Simulation summary

crystal; symmetry; system; method; remark; result
F adsorbed on clean AlN(10-10), coverage 8.6 nm⁻²; -; removal of one surface atom as AlF3(g), cell area 0.93 nm²; r²SCAN+rVV10; "not checked against measurements; a rebuilt layer, which a real surface needn't reach; an upper bound"; removal energy (at the easiest site found, with any ligands taken from the surface) 5.56 eV
[Hg(C₂H₄NO₂)(OH)(H₂O)] in aqueous solution; -; "distorted seesaw, singlet, ligand bound by 1 amine N and 1 carboxyl O; ligand, in any protonation state: glycinate"; ωB97M-V/SMD//B3LYP-D4 with no outer waters; -; "intrinsic atomic orbital charge on Hg 1.34 e; intrinsic atomic orbital charge on the glycinate ligand -0.70 e; intrinsic atomic orbital charge on the hydroxide ligand -0.66 e; intrinsic atomic orbital charge on the water ligand 0.01 e; intrinsic atomic orbital charge on the most positive H 0.419 e"
V_O + 2 H near the m-HfO₂(001)/a-SiO₂ interface; -; 0.7 Å from interface 1, on the monoclinic HfO₂ side; r²SCAN; "one site in one model; not checked against measurements"; "binding energy (positive if bound) relative to 2 free H atoms (charge +2 before and after) 4.98 eV; binding energy (positive if bound) relative to 2 free H atoms (charge +1 before and after) 4.06 eV; binding energy (positive if bound) relative to 2 free H atoms (charge 0 before and after) 6.17 eV; binding energy (positive if bound) relative to 2 free H atoms (Fermi level at mid-gap of monoclinic HfO2) 4.98 eV; binding energy (positive if bound) relative to 2 free H atoms (Fermi level at the CBM of monoclinic HfO2) 6.17 eV"
α-quartz SiO₂; -; vacancy–Al defect pair (V(O)–Al(Si)), total magnetic moment 0 μB for q = +1 and 1 μB for q = 0, metastable configuration at q = 0; DD-r²SCAN; one charge is never the lowest (negative U); "transition level above valence band (+1/0) 7.56 eV; transition level below conduction band (+1/0) 3.02 eV"
bare (110) surface of rutile SnO₂; -; band of the Sn-Cl stretch of Cl bonded to Sn (one mode per cell) at the reacting site after the step HfCl4 → HfCl3* + Cl*, simulation cell of 1.3 nm²; rev-vdW-DF2; "such values missed their lab check in r2SCAN+rVV10; the product may have lower forms; less sure, as it couples to atoms that were held"; harmonic wavenumber 333 cm-1
amorphous indium gallium zinc oxide with an atomic ratio of In:Ga:Zn = 5:1:3; -; "In atom (with a share of the trapped electrons; neighbours O at 2.17, 2.20, 2.25 and 2.36 Å; nearest metal Ga at 2.66 Å; 4.73 Å from the defect) at an O vacancy holding one H (charge -1; as H on metal; the missing O was bonded to 1 In, 1 Ga and 1 Zn; nearest metals Zn at 1.5 Å, In at 2.1 Å, Ga at 2.5 Å, Zn at 3.3 Å and Zn at 3.4 Å)"; r²SCAN; "such values missed their lab check, which had only other elements; a learned potential made the glass; it may ionize in a larger cell; metals trap two of the electrons, and in HSE06 such forms are almost never as stable as charge +1; the sign means little, as η is near 1"; "quadrupole coupling C_Q of ¹¹⁵In -292 MHz; field-gradient asymmetry η 0.93"
added hydrogen atom in amorphous W₂C; -; single supercell, most stable site, W neighbour distances 2.04, 2.05, 2.12, 2.12, 2.18 Å; r²SCAN; a learned potential made the glass; "vibrational frequency of H in the fixed host (lowest of three modes) 694 cm⁻¹; vibrational frequency of H in the fixed host (middle of three modes) 817 cm⁻¹; vibrational frequency of H in the fixed host (highest of three modes) 861 cm⁻¹"
C; Fd-3m; Li on C's site, charge -1, spin 1, about Cs symmetry, nucleus: C with 4 C at 1.53 to 1.55 Å, 4.48 Å from the atom with the most spin, mean of 2 alike; r²SCAN on HSE06 geometries; -; net spin on the atom (in its Voronoi cell) 0.020 electrons
bare GaN(10-10); -; "surface Ga atom (bonded to 3 N, and to F of the adsorbate; 0.1 Å below the adsorbate-free surface's top heavy atom) beside intact adsorbed BF3, coverage 1.01 per nm²"; r²SCAN+rVV10; partly dissociated, with a bond stretched by over 18%; "shortest bond length Ga-N 1.84 Å; longest bond length Ga-N 1.94 Å; bond length Ga-F (to the adsorbate) 1.97 Å"
O-covered Mo(110) (0.50 ML, threefold sites, 2×1); -; "C atom (in C11H19O2; bonded to 3 H and C; one of 6 alike) of reacted 2,2,6,6-tetramethyl-3,5-heptanedione (enol) (split into C11H19O2 (on Mo) and H (on O)), surface coverage 0.55 nm⁻²"; RPBE ΔSCF on r²SCAN+rVV10 geometries; "its lab check passed, but had no case like this; other products may be lower"; core-level C 1s binding energy (from the Fermi level, calibrated to one measured line) 284.90 eV
the reaction RhCp(CO)2(g) + 29/2 O3(g) → Rh(s) + 7 CO2(g) + 29/2 O2(g) + 5/2 H2O(g); -; -; r²SCAN+rVV10//rev-vdW-DF2; this method missed its lab check, putting depositions too far uphill; "electronic reaction energy -57.36 eV; reaction free energy with each gas at 1 bar (200 °C) -62.66 eV; reaction free energy with each gas at 1 bar (300 °C) -63.84 eV; reaction free energy with each gas at 1 bar (400 °C) -64.98 eV"
ferroelectric orthorhombic HfO₂; -; Sc–F defect pair (Sc(Hf)–F(O)), charge +1, spin 1/2, on the O site with 3 Hf at a mean 2.10 Å, about C1 symmetry, nucleus: Hf with 7 O at 2.03 to 2.24 Å, 2.24 Å from the atom with the most spin; r²SCAN on HSE06 geometries; "a lower, rearranged state exists; the electron may be partly the host's own; the isotropic part lacks core polarization"; "isotropic ¹⁷⁷Hf hyperfine coupling a -15.2 MHz; axial ¹⁷⁷Hf hyperfine coupling b (A∥ = a + 2b) -0.55 MHz"
3C-SiC (F-43m) with Se on 3.12% of the Si sites (1.5×10²¹ cm⁻³); -; periodic array of neutral dopants, at the undoped r2SCAN lattice, lowest competing form, site symmetry 3m; r²SCAN; not checked against measurements; "energy relative to the preferred form with site symmetry -43m -0.02 eV; mean nearest-neighbor distance of Se 2.054 Å; shortest nearest-neighbor distance of Se 1.985 Å; longest nearest-neighbor distance of Se 2.259 Å; displacement of Se from the lattice site 0.06 Å; magnetic moment per dopant 0.72 μB"
single Zn atom on free-standing monolayer 1H-MoTe₂ with a single Mo vacancy; -; -; rev-vdW-DF2 on r²SCAN+rVV10 geometries; "not checked against measurements; a trap on the path costs more to leave"; barrier to pass through the sheet from where it lands 0.19 eV
added oxygen atom in amorphous Ni₅₅W₄₅; -; single supercell, most stable site, W neighbour distances 2.06, 2.19, 2.21, 2.23, 2.46 Å, ZPE-uncorrected; PBEsol on rescaled r²SCAN geometries; "not checked against measurements; the glass itself settled at a site, which makes this unsure; a cell of the glass isn't fully settled; a most stable site has a host atom moved to another place, and a lower one may have been missed; a learned potential made the glass"; solution energy at the most stable site (per atom, from triplet O2 gas) -2.71 eV
amorphous In-Ga-O with In:Ga = 1:2; -; "In atom (with a share of the trapped electrons; neighbours O at 2.09, 2.14 and 2.22 Å; nearest metal In at 2.83 Å; 1.82 Å from the defect) at an O vacancy holding one H (charge -1; as H on metal; the missing O was bonded to 2 In and 2 Ga; nearest metals In at 1.8 Å, Ga at 2.0 Å, In at 2.1 Å, Ga at 2.5 Å and Ga at 3.7 Å)"; LAK ΔSCF on r²SCAN geometries; "not checked against measurements; a learned potential made the glass; metals trap two of the electrons, and in HSE06 such forms are almost never as stable as charge +1; without the cell's charged background, about 0.2 eV higher per unit of positive charge"; core-level In 3d binding-energy shift (relative to its element's mean in the defect-free film) -0.65 eV
Si-N bond-breaking reaction in wet etching of silicon nitride (modeled as a Si(OH)₂F-NHSiH₃ cluster) by aqueous HF₂⁻ with NH₄⁺; -; explicit solvation by 3 extra waters, 1 molar etchant in preassociated form, associative channel; ωB97M-V/SMD//B3LYP-D4; "this method missed its lab check; the change with temperature is unreliable; ωB97M-V's Si-N barriers are far below those from measured etch rates"; "Gibbs energy barrier at 80 °C (largest rise from the reactants or any minimum reached first) 54.3 kJ/mol; log10 of the Eyring rate per bond in s⁻¹ (80 °C, 1 mol/L of preassociated etchant) 4.8"
uncovered (0001) face of ruthenium; -; "band of the bend of CH bonded to two C and Ru (mixed with the bend of NH bonded to C and Ru; C-C stretch of CH bonded to two C and Ru; the 4th highest in wavenumber of 7 such; 3 modes per cell) at the reacting site after the step aniline → NHPh* + H* (aniline dissociates at a bond to H), simulation cell of 1.0 nm²"; GGA-PBEsol; "not checked against measurements; the product may have lower forms"; infrared intensity (per cell, field normal to the surface) 0.6 km/mol
Ir(100) surface reaction between an adsorbed hfac ligand and N₂H₄* that produces H(hfac)* and NH₂NH*; -; Hhfac: hexafluoroacetylacetone (enol), hfac: hexafluoroacetylacetonate; harmonic transition-state theory on rev-vdW-DF2; this method missed its lab check on barriers; "log10 of the forward rate constant in s⁻¹ (200 °C, per site at unit coverages) 9.9; log10 of the forward rate constant in s⁻¹ (300 °C, per site at unit coverages) 10.3; log10 of the forward rate constant in s⁻¹ (400 °C, per site at unit coverages) 10.6; log10 of the backward rate constant in s⁻¹ (300 °C, per site at unit coverages) 8.6"
anatase (TiO₂); -; Ti-site Ni (Ni(Ti)), spin-1/2 center with charge +1, near-Cs symmetry; HSE; a lower, rearranged state exists; "net spin on all the Ni atoms -0.02 electrons; net spin on all the O atoms 1.05 electrons; net spin on all the Ti atoms -0.03 electrons"
perovskite SrZrO3 with 1 Nb for Zr and 1 N for O in 8 formula units; -; lowest arrangement found, stress-free, space group P1, pseudocubic axes a ≤ b ≤ c, single domain at 0 K and fixed strain; r²SCAN+rVV10 with PBEsol's Born charges and ε∞; "this method missed its lab check; the cell is polar, so this may be a frozen ferroelectric's response"; "lowest principal static permittivity 32.8; middle principal static permittivity 38.3; highest principal static permittivity 41.8"
In3AlAs4; P-43m; Rh on Al's site, an ordered alloy; HSE; "spin-orbit coupling matters here, and is left out; less sure for a partly filled d or f shell"; "transition level above valence band (+1/0) 0.44 eV; transition level below conduction band (+1/0) 0.60 eV; transition level above valence band (0/-1) 0.71 eV; transition level below conduction band (0/-1) 0.33 eV"
S_1 on Ni(100); -; -; RPBE; -; "distance to the nearest Ni atom (at the easiest hop's saddle) 2.10 Å; height above the clean surface's outermost atom (at the easiest hop's saddle) 1.70 Å; Bader charge (at the easiest hop's saddle) -0.49 e; magnitude of its Hirshfeld spin moment (at the easiest hop's saddle) 0.16 μB"
third transition state in the aqueous cleavage of the Si-O bond of SiF-O at a corner of the prism Si6O9, on the edge between its two triangles, whose other corners bear H (a cluster model of SiO2) by water (helped by H3PO4); -; "3 further explicit waters, etchant at 1 mol/L, associative path; at this point: Si-O breaks and 2 H transfers"; B3LYP-D4/C-PCM; -; "Si-O distance (bond to the leaving group) 1.963 Å; magnitude of the imaginary frequency 686 cm-1"
amorphous Ga-Zn oxide (Ga:Zn = 5:1); -; "O atom (bonded to 3 Ga; 2.67 Å from the defect) at an O vacancy with two H 2.7 and 4.2 Å away (charge +2; as one H on metal and a hydroxyl; the missing O was bonded to 3 Ga; the metals nearest to the vacant site are Ga at 2.0 Å, Ga at 2.1 Å, Ga at 2.4 Å, Ga at 2.8 Å and Ga at 3.4 Å)"; r²SCAN; "not checked against measurements; a learned potential made the glass; without the cell's charged background, about 0.2 eV higher per unit of positive charge; with the core hole its sign may differ"; "initial-state O 1s binding-energy shift (relative to its element's mean in the defect-free film) 0.56 eV; initial-state O 1s binding-energy shift (relative to the same atom without the defect) -0.18 eV"
α-Al₂O₃(0001) after hydroxylation, with 5.1 OH/nm² in terminal and 5.1 OH/nm² in bridging positions; -; C atom (bonded to H and 2 C) of intact adsorbed acetylacetone (enol), surface coverage 0.73 nm⁻²; r²SCAN ΔSCF on r²SCAN+rVV10 geometries; "not checked against measurements; a bond of the surface opens"; "core-level C 1s binding-energy shift (relative to C bonded to H and 2 C in gaseous Hacac) 0.77 eV; initial-state part of the C 1s shift (relative to C bonded to H and 2 C in gaseous Hacac) 1.67 eV; final-state (screening) part of the C 1s shift (relative to C bonded to H and 2 C in gaseous Hacac) -0.90 eV"
amorphous InGaZnO₄ with 6.9 OH groups/nm²; -; "C atom (in C2H5Al; bonded to 2 H, C and Al) of the adsorbed product of the step O-H* + O-AlEt2* → (O)2AlEt* + C2H6 (earlier: AlEt3 monomer binds at O-H and loses Et as C2H6), surface coverage 0.86 nm⁻²"; PBEsol ΔSCF on r²SCAN+rVV10 geometries; "not checked against measurements; one small patch, and a learned potential made the glass; the surface is metastable, as it has a lower form; the product may have lower forms"; core-level C 1s binding-energy shift (relative to C bonded to 2 H, C and Al in gaseous AlEt3) -1.62 eV
alpha-Ga2O3; R-3c; H on O's site, charge +1; HSE06 (partly with r²SCAN force constants) + T-matrix; "not checked against measurements; the defect's scattering is probably a little low; a charged defect's resonance can depend on the cell's size"; lowest resonant phonon-scattering frequency (sharp or broad, from the scattering phase shifts) 3.3 THz
Ga7AlAs8; F-43m; interstitial K, an ordered alloy, with the pure elements as reservoirs; r²SCAN with HSE06 band edges; "a lower state may be missing; not checked against measurements"; "formation energy with Fermi level in mid gap 2.42 eV; most stable charge with Fermi level in mid gap 1 e"
vitreous WO₃; -; reaction W-O + NH3 → W-NH2 + H-O of one molecule with one W-O bond, for cleavage of one 1.94 Å bond selected for a low transition-state energy, where the attacked W has 5 O neighbors and the departing O has 2 W neighbors, with an W–O–W angle of 105°; transition-state theory on r²SCAN+rVV10; "not checked against measurements; a learned potential made the glass; other bonds change too; its cells are open ones, with large voids; may be several orders of magnitude too high; the search is unsure in glasses with a metal; counted from a lower form of the glass; no tunnelling or back reaction"; log10 of the rate per bond in s⁻¹ (in equilibrium with the gas at 1 bar, 25 °C) -4.4
amorphous indium gallium zinc oxide with an atomic ratio of In:Ga:Zn = 3:1:2; -; "O atom (bonded to 1 In and 3 Zn; 3.23 Å from the defect) at an O vacancy with one H 4.0 Å away (charge -1; as H on metal; the missing O was bonded to 2 In and 2 Zn; the metals nearest to the vacant site are In at 1.3 Å, In at 1.7 Å, In at 2.8 Å, Zn at 3.8 Å and Ga at 3.8 Å)"; HSE06 on r²SCAN geometries; "such values missed their lab check; a learned potential made the glass; metals trap two of the electrons, and in HSE06 such forms are almost never as stable as charge +1"; quadrupole coupling C_Q of ¹⁷O -2.70 MHz
(0001)-oriented beta-Si₃N₄ with surface concentrations of 6.0 NH₂/nm2 and 6.0 NH/nm2; -; "reaction N-Zr(NEtMe)3* + N2H4 → N-Zr(NEtMe)2(NHNH2)* + HNEtMe (co-reactant's ligand exchange; following N-H* + Zr(NEtMe)4 → N-Zr(NEtMe)3* + HNEtMe; the grafted Zr is bonded to one NH and one NH2 of the surface), simulation cell of area 1.50 nm²"; r²SCAN+rVV10; -; length of the new Zr-N bond in the product 2.10 Å